DFT results

HSE06+D3 gives C34H44 in P-1 a theoretical band gap of 2.19 eV. HSE06 predicts that Ni3MgLi2H9 in P-3m1, no. 164 (biaxially strained by +3% in the (0001) plane) has a theoretical band gap of 0.00 eV. rSCAN gives scandium phosphide in P-6m2, no. 187 (uniaxial strain ε = +1.5% along [11-20]) a theoretical band gap of 0.00 eV. Experimentally, unstrained ScP (Fm-3m) has a band gap of 1.1 eV (p to d gap). PBEsol predicts that Ru2Ni3Al3Si2 in Amm2 has a theoretical band gap of 0.00 eV. HISS gives yttrium iodide in P63/m, no. 176 a theoretical band gap of 3.62 eV. PBEsol gives MgV2O5 in Cmcm (+1.2% uniaxial strain along [001]) a theoretical band gap of 0.53 eV. HSE06 predicts that GaRuCaBaO6 in F-43m, no. 216 (remark: not the ground state) has a theoretical band gap of 2.07 eV. HSE06+D3(BJ) gives C16H6S6 in C2/c a theoretical band gap of 2.18 eV. HSE06 gives MgAl10O16 in R3m (+1.6% uniaxial strain along [1-100], other dimensions held) a theoretical band gap of 6.43 eV. r2SCAN gives VAu2BaSe4 in I222, no. 23 (alternating spin-up and spin-down (110) planes) a theoretical band gap of 0.00 eV. PBEsol predicts that PbRb2Br4 in C2/m, no. 12 (remark: doubtful: it relaxed to a cell whose proportions differ from the given one's by over 8%) has a theoretical band gap of 2.72 eV. HLE17 predicts that ordered Hg0.5Mg0.25Zn0.25Se in Ama2, no. 40 has a theoretical band gap of 0.90 eV. HSE06 predicts that ordered Rb0.25K0.75I in Cmmm, no. 65 has a theoretical band gap of 4.84 eV. HSE06 predicts that HfFeNaTe4 in Cm, no. 8 has a theoretical band gap of 0.00 eV. HSE12 gives Zr27O49 in P3m1, no. 156 (biaxially strained by -0.8% in the (11-20) plane) a theoretical band gap of 0.76 eV. HSE06 predicts that La2C2As4ClF in Pm, no. 6 has a theoretical band gap of 0.78 eV. HSE06 predicts that CuPd5P in P4/mmm, no. 123 has a theoretical band gap of 0.00 eV. PBEsol predicts that Sn5C3Ge2 in P3m1, no. 156 (shear strain of +3.38% between the [1-100] and [11-20] directions) has a theoretical band gap of 0.00 eV. GW (G₀W₀@PBEsol) gives Sn4Se3SC4N4F4 in Pm (+0.75% biaxial strain in the (001) plane) a theoretical band gap of 3.81 eV. MN12-SX predicts that ordered Cs0.5Rb0.5LiCdTe2 in C222, no. 21 has a theoretical band gap of 2.34 eV. rev-vdW-DF2 gives SnAl5Rh2Y6Ge4 in Amm2, no. 38 a theoretical band gap of 0.00 eV. SCAN predicts that Mg4Ge3Se5Te2 in R3m (-3% biaxial strain in the (0001) plane) has a theoretical band gap of 0.47 eV. r2SCAN predicts that ZnAg2Zr2F14 in C2/m, no. 12 has a theoretical band gap of 0.41 eV. GW (G₀W₀@r²SCAN) predicts that Zn4Hg3Te7 in R3m, no. 160 has a theoretical band gap of 0.79 eV.